Calculated properties

Zn5S2Se2Te in R3m was studied in Stillinger-Weber (force field), where its volume equals 23.0 Å³ per atom.